Calculated properties

Calculations on the α-CuNb2O6 (010) surface (half a plane of Cu termination above O, O, Nb, O, O, Nb, O, O, Cu and O, from the bulk band edges) with r2SCAN meta-GGA yield an electron affinity χ of 5.20 eV.